Simulation summary

With RPBE, we obtain for Bi diffusion in fcc Cu (bulk) (remark: the same calculation in r2SCAN missed its lab check) a total activation energy for diffusion of 1.26 eV.